First-principles data

Within transition-state theory on rev-vdW-DF2//r2SCAN+rVV10, the reaction O-H* + Mn(iPr-amd)2 → O-Mn(iPr-amd)* + HiPr-amd (Mn(iPr-amd)2 = bis(N,N'-diisopropylacetamidinato)manganese) on a-SiO2 with a surface OH coverage of 4.1 per nm² (surface cell area 1.45 nm², p = 10 Pa) (remark: not checked against measurements; an upper limit; one patch of a glass that a learned potential made; the slab has a lower form) is found to have a kB T² d ln k_des/dT for the gaseous product at 250 °C of 1.57 eV and a log10 of the desorption rate constant of the gaseous product in s⁻¹ at 250 °C of 4.7.
The reaction [C6H6N]* + Hf(OiPr)4 → OiPr* + [C6H6N]Hf(OiPr)3 (Hf(OiPr)4 = tetraisopropoxohafnium) at a full inhibitor layer of aniline (bound by aniline + OH* → C6H6N* + H2O; 4.2 per nm²) on a-HfO2 with a surface OH coverage of 6.7 per nm² (surface cell area 1.19 nm², p = 10 Pa) was studied in transition-state theory on optB88-vdW//r2SCAN+rVV10 (remark: not checked against measurements; one patch of a glass that a learned potential made; the separated products may be too high; with estimated vibrations), where its kB T² d ln k_des/dT for the gaseous product at 250 °C equals 1.40 eV and its log10 of the desorption rate constant of the gaseous product in s⁻¹ at 250 °C equals 6.8.